First-principles data

compound	case	theory	remark	result
amorphous InGaZnO4	O atom (bonded to 1 Ga and 2 Zn at 1.84 to 1.98 Å), defect-free, quenched sample 4	HSE06 on r²SCAN geometries	such values missed their lab check; a learned potential made the glass	C_Q(¹⁷O) 4.25 MHz
glassy In2O3	O atom (bonded to 3 In; 3.03 Å from the defect) at an O vacancy (charge +2; the missing O was bonded to 3 In; nearest metals In at 2.2 Å, In at 2.4 Å, In at 2.6 Å, In at 3.2 Å and In at 3.6 Å)	r2SCAN	such values missed their lab check; a learned potential made the glass	C_Q(¹⁷O) 5.60 MHz; EFG asymmetry parameter η 0.65